First-principles data

* cassiterite (SnO2), vacancy on the Sn sublattice, charge -3, spin 1/2, about C1 symmetry, nucleus: Sn with 6 O at 2.06 to 2.07 Å, 3.56 Å from the atom with the most spin: r2SCAN on HSE06 geometries (remark: the isotropic part lacks core polarization) isotropic ¹¹⁹Sn hyperfine coupling constant A_iso 34.6 MHz, ¹¹⁹Sn dipolar hyperfine coupling T (A∥ = a_iso + 2T) -1.06 MHz